{"compound": "tetragonal (P42/nmc) HfO2 with Ba on 9.38% of the cation sites and compensating vacancies on 4.69% of the O sites", "system": "stress-free, one quasi-random Hf29Ba3O61 cell", "method": "r²SCAN+rVV10", "remark": "the tetragonal cell is distorted, and is tetragonal only on average", "volume per cation [Å3]": 34.24}
{"compound": "wurtzite AlN with 33.3% In on the cation sublattice", "system": "(0001) film biaxially strained by -2%, one Al32In16N48 SQS, P reversal in 48 f.u., lowest path found, path unconstrained", "method": "r²SCAN+rVV10", "saddle-point volume per cation site [Å3]": 23.75, "c/a ratio at the transition state": 1.711, "calculated band gap (at the transition state) [eV]": 2.19}
{"compound": "In-substituted Al0.75Sc0.25N in the zinc blende structure, with an In cation site fraction of 12.5%", "system": "zero stress, one Al30Sc12In6N48 special quasirandom structure (SQS)", "method": "r²SCAN+rVV10", "volume per cation [Å3]": 23.75}
{"compound": "polar orthorhombic (Pca21) HfO2 with La on 6.25% of the cation sites and F on 3.12% of the anion sites", "system": "stress-free, one quasi-random Hf30La2O62F2 cell, uniform polarization reversal through the tetragonal structure", "method": "r²SCAN+rVV10", "remark": "the tetragonal structure is distorted", "saddle-point volume per cation site [Å3]": 34.11, "calculated band gap (at the transition state) [eV]": 5.09}
{"compound": "polar orthorhombic (Pca21) Hf0.5Zr0.5O2 with Al on 6.25% of the cation sites, Si on 3.12% of the cation sites and compensating vacancies on 1.56% of the O sites", "system": "stress-free, one quasi-random Zr15Hf14Al2SiO63 cell", "method": "r²SCAN+rVV10", "remark": "the polar phase is strongly distorted", "volume per cation [Å3]": 33.02, "average anion off-centering along the polar direction, relative to the fluorite sites [Å]": 0.195}
{"compound": "polar Pca2₁ HfO2 containing Mg on 3.12% of cation sites together with compensating O-site vacancies on 1.56% of O sites", "system": "zero stress, one Hf31MgO63 SQS supercell, coherent switching path through the t-phase", "method": "r²SCAN+rVV10", "saddle-point volume per cation site [Å3]": 33.10, "calculated band gap (at the transition state) [eV]": 4.72}
{"compound": "titanium-doped o-Hf0.5Zr0.5O2 (Pbcn), dopant content 9.38% of cation sites", "system": "zero stress, one Zr15Hf14Ti3O64 special quasirandom structure (SQS)", "method": "r²SCAN+rVV10", "volume per cation [Å3]": 35.89}
{"compound": "wurtzite-structure GaN containing 4.17 at.% zinc and 4.17 at.% titanium relative to total cations", "system": "zero pressure, single Ga44Zn2Ti2N48 SQS realization, uniform (no nucleation or domain walls) switching through the layered hexagonal structure", "method": "r²SCAN+rVV10", "saddle-point volume per cation site [Å3]": 22.25, "c/a ratio at the transition state": 1.418, "calculated band gap (at the transition state) [eV]": 1.96}
{"compound": "wurtzite GaN with 37.5% Sc on the cation sublattice", "system": "zero stress, one Ga30Sc18N48 special quasirandom structure (SQS)", "method": "r²SCAN+rVV10", "volume per cation [Å3]": 24.70, "c/a": 1.566, "mean internal coordinate u": 0.3877}
{"compound": "aluminum- and cerium-doped Pca2_1 HfO2 with the two dopants on 12.5% and 6.25% of the cation sites respectively and 3.12% of the O sites vacant for charge compensation", "system": "zero stress, one Hf26Al4Ce2O62 special quasirandom structure (SQS)", "method": "r²SCAN+rVV10", "volume per cation [Å3]": 32.89, "average anion off-centering along the polar direction, relative to the fluorite sites [Å]": 0.222}
{"compound": "P42/nmc tetragonal Hf0.5Zr0.5O2, Y on 18.8% of cation sites, compensating O vacancies on 4.69% of O sites", "system": "zero stress, one Hf13Zr13Y6O61 special quasirandom structure (SQS)", "method": "r²SCAN+rVV10", "remark": "the tetragonal cell is distorted, and is tetragonal only on average; nearer to cubic than to tetragonal", "volume per cation [Å3]": 33.79}
{"compound": "calcium-substituted zincblende Al0.75Sc0.25N with a cation-site dopant fraction of 6.25% balanced by vacancies at 2.08% of the nitrogen positions", "system": "zero stress, one Al33Sc12Ca3N47 special quasirandom structure (SQS)", "method": "r²SCAN+rVV10", "volume per cation [Å3]": 23.32}
{"compound": "undoped tetragonal Hf0.75Zr0.25O2 (P42/nmc) with charge-uncompensated vacancies on 3.12% of O sites", "system": "zero stress, one Hf24Zr8O62 special quasirandom structure (SQS)", "method": "r²SCAN+rVV10", "volume per cation [Å3]": 32.97}
{"compound": "rock salt AlN with Sc on 29.2% of the cation sites", "system": "stress-free, one quasi-random Al34Sc14N48 cell", "method": "r²SCAN+rVV10", "volume per cation [Å3]": 18.40}
{"compound": "Zr:HfO2, tetragonal P42/nmc, 75% cation-site substitution, dopants ordered into adjacent cation planes in turn perpendicular to the polar-phase b axis", "system": "fully relaxed Zr24Hf8O64 supercell", "method": "r²SCAN+rVV10", "volume per cation [Å3]": 33.42}
{"compound": "layered hexagonal (held flat) AlN with Gd on 16.7% of the cation sites", "system": "clamped to the wurtzite phase's (0001) plane at -3% biaxial strain, one quasi-random Al40Gd8N48 cell", "method": "r²SCAN+rVV10", "volume per cation [Å3]": 24.38, "c/a": 1.835, "half the trace of the in-plane stress tensor (tensile positive) [GPa]": -6.6}
{"compound": "t-Hf0.5Zr0.5O2 (space group P42/nmc) co-doped with 12.5% Y and 6.25% Ti on cation sites plus 3.12% compensating V_O per O site", "system": "zero stress, one Hf13Zr13Y4Ti2O62 special quasirandom structure (SQS)", "method": "r²SCAN+rVV10", "remark": "the tetragonal cell is distorted, and is tetragonal only on average", "volume per cation [Å3]": 33.67}
{"compound": "wurtzite-type Al0.75Sc0.25N containing Ge at 18.8% of cation sites and charge-balancing cation vacancies at 6.25% of cation sites", "system": "0 GPa, one Al24Sc12Ge9N48 quasirandom supercell, lowest of the unconstrained ferroelectric switching paths found, 48 formula units", "method": "r²SCAN+rVV10", "saddle-point volume per cation site [Å3]": 23.03, "c/a ratio at the transition state": 1.534, "calculated band gap (at the transition state) [eV]": 2.70}
{"compound": "P42/nmc tetragonal Hf0.5Zr0.5O2, Ga on 6.25% of cation sites, compensating O vacancies on 1.56% of O sites", "system": "coherent with the (001) plane of the polar phase at -3% biaxial strain, in its own most stable orientation, one SQS supercell (Hf15Zr15Ga2O63)", "method": "r²SCAN+rVV10", "volume per cation [Å3]": 32.46, "half the trace of the in-plane stress tensor (tensile positive) [GPa]": -8.4}
{"compound": "wurtzite-structure AlN containing 8.33 at.% calcium and 4.17 at.% vanadium relative to total cations", "system": "0 GPa, one Al42Ca4V2N48 quasirandom supercell, lowest of the unconstrained ferroelectric switching paths found, 48 formula units", "method": "r²SCAN+rVV10", "saddle-point volume per cation site [Å3]": 22.18, "c/a ratio at the transition state": 1.609, "calculated band gap (at the transition state) [eV]": 1.22}
{"compound": "Ti-doped tetragonal HfO2 (P42/nmc) with 12.5% of the cation sites substituted", "system": "coherent with the (111) plane of the polar phase at -2% biaxial strain, in its own most stable orientation, one SQS supercell (Hf28Ti4O64)", "method": "r²SCAN+rVV10", "remark": "the tetragonal cell is distorted, and is tetragonal only on average; the atoms moved further after the cell was relaxed, which leaves some stress", "volume per cation [Å3]": 32.71, "half the trace of the in-plane stress tensor (tensile positive) [GPa]": -2.7}
{"compound": "ZrO2 (Pca2₁) doped with C at 3.12% of the cation sublattice", "system": "zero stress, one Zr31CO64 SQS supercell, coherent switching path through the t-phase", "method": "r²SCAN+rVV10", "saddle-point volume per cation site [Å3]": 34.12, "calculated band gap (at the transition state) [eV]": 3.74}
{"compound": "polar orthorhombic (Pca21) Hf0.5Zr0.5O2 with uncompensated vacancies on 3.12% of the O sites", "system": "stress-free, one quasi-random Hf16Zr16O62 cell", "method": "r²SCAN+rVV10", "volume per cation [Å3]": 33.35, "average anion off-centering along the polar direction, relative to the fluorite sites [Å]": 0.306}
{"compound": "wurtzite Al0.67Sc0.33N with 8.33% Y on the cation sublattice", "system": "(0001) film biaxially strained by -2%, one Al28Sc16Y4N48 SQS, P reversal in 48 f.u., lowest path found, path unconstrained", "method": "r²SCAN+rVV10", "saddle-point volume per cation site [Å3]": 24.09, "c/a ratio at the transition state": 1.605, "calculated band gap (at the transition state) [eV]": 3.25}
{"compound": "antipolar orthorhombic HfO2 (space group Pbca) in which gadolinium substitutes for 3.12% of the cations and fluorine for 1.56% of the anions", "system": "zero stress, one Hf31GdO63F special quasirandom structure (SQS)", "method": "r²SCAN+rVV10", "volume per cation [Å3]": 33.13}
{"compound": "polar Pca2₁ ZrO2 containing Ba on 3.12% of cation sites together with compensating O-site vacancies on 1.56% of O sites", "system": "(111) film, ε_xx = ε_yy = 0%, single SQS cell (Zr31BaO63)", "method": "r²SCAN+rVV10", "volume per cation [Å3]": 34.20, "average anion off-centering along the polar direction, relative to the fluorite sites [Å]": 0.292, "half the trace of the in-plane stress tensor (tensile positive) [GPa]": -0.2}
{"compound": "gallium- and scandium-doped Pca2_1 ZrO2 with the two dopants on 6.25% and 6.25% of the cation sites respectively and 3.12% of the O sites vacant for charge compensation", "system": "zero external stress, one special quasi-random Zr28Ga2Sc2O62 cell, domain-wall-free switching with interchange of the spacer and polar layers", "method": "r²SCAN+rVV10", "remark": "the polar phase is strongly distorted", "saddle-point volume per cation site [Å3]": 33.77, "calculated band gap (at the transition state) [eV]": 3.46}
{"compound": "6.25 cat.% Sn-doped tetragonal HfO2 (P42/nmc) with 1.56% uncompensated O vacancies per O site", "system": "zero stress, one Hf30Sn2O63 special quasirandom structure (SQS)", "method": "r²SCAN+rVV10", "remark": "the tetragonal cell is distorted, and is tetragonal only on average", "volume per cation [Å3]": 33.24}
{"compound": "polar orthorhombic (Pca21) ZrO2 with Lu on 12.5% of the cation sites and compensating vacancies on 3.12% of the O sites", "system": "stress-free, one quasi-random Zr28Lu4O62 cell", "method": "r²SCAN+rVV10", "volume per cation [Å3]": 34.30, "average anion off-centering along the polar direction, relative to the fluorite sites [Å]": 0.226}
{"compound": "wurtzite AlN with Sc on 33.3% of the cation sites, with the dopants filling adjacent basal planes in turn", "system": "stress-free, Al32Sc16N48 cell, lowest unconstrained path found for polarization reversal in 48 formula units", "method": "r²SCAN+rVV10", "saddle-point volume per cation site [Å3]": 23.64, "c/a ratio at the transition state": 1.602, "calculated band gap (at the transition state) [eV]": 3.45}
{"compound": "antipolar Pbca-ZrO2 with 18.8% of the host cations replaced by gadolinium and 4.69% of the oxygen sites left vacant to compensate", "system": "zero stress, one Zr26Gd6O61 special quasirandom structure (SQS)", "method": "r²SCAN+rVV10", "remark": "the antipolar phase is strongly distorted; a more distorted form of the stress-free antipolar phase is lower", "volume per cation [Å3]": 34.81}
{"compound": "wurtzite Zn0.67Mg0.33O with 16.7% Be on the cation sublattice", "system": "zero stress, one Zn24Mg16Be8O48 special quasirandom structure (SQS)", "method": "r²SCAN+rVV10", "volume per cation [Å3]": 21.50, "c/a": 1.590, "mean internal coordinate u": 0.3838}